Simulation summary

Li2Fe2PAs (P4mm), +2% biaxial strain in the (110) plane by PBE -> density of states within about 0.2 eV of the Fermi level 0.565 states/eV per atom
SnSiO4 (Cmmm, No. 65), under biaxial strain of +1.5% in the (010) plane by PBEsol -> mean electron effective mass 0.24 electron masses
Sr2N (R-3m, No. 166) by r2SCAN+D3(BJ) -> volume 29 Å³ per atom
O3-type NaCrS2 (R-3m, No. 166), under biaxial strain of -3% in the (0001) plane by PBE -> lowest optical phonon at the zone centre (negative if imaginary) 159.4 cm⁻¹
TaWS2Te2 (Cm, No. 8), +2% strain applied along the [010] axis by rev-vdW-DF2 -> computed band gap 0.0 eV
AgCuF2 (P4/mmm) by SevenNet-l3i5 (machine-learned potential) -> volume 14 Å³ per atom
Ta3W2Ru5 (P4/mmm, No. 123) by LDA -> volume 15 Å³ per atom
LuNbO4 (P-4m2, No. 115) by PBE -> formation energy -2.9 eV per atom